Computed values

| Compound | Theory | Remark | Result |
|---|---|---|---|
| P21/c SrNb2O6(101) on P63/mmc MoSe2(0001) | r2SCAN+rVV10 with HSE06 band edges | - | band offset VBM(SrNb₂O₆) − VBM(MoSe₂) -2.72 eV; band offset CBM(SrNb₂O₆) − CBM(MoSe₂) 0.385 eV |
| hexagonal GaS(0001)/cubic CdSe(110) heterojunction | r2SCAN+rVV10 with HSE06 band edges | - | band offset VBM(GaS) − VBM(CdSe) 0.0223 eV; band offset CBM(GaS) − CBM(CdSe) 0.910 eV |
| cubic Rb₂Te(111)/orthorhombic SrGd₂O₄(100) heterojunction | r2SCAN+rVV10 with HSE06 band edges | 4f levels left out | band offset VBM(Rb₂Te) − VBM(SrGd₂O₄) 1.29 eV; band offset CBM(Rb₂Te) − CBM(SrGd₂O₄) -1.28 eV |
| cubic PbSe(100)/B1 LiF(100) heterojunction | r2SCAN+rVV10 with HSE06 band edges | - | band offset VBM(PbSe) − VBM(LiF) 5.08 eV; band offset CBM(PbSe) − CBM(LiF) -6.46 eV |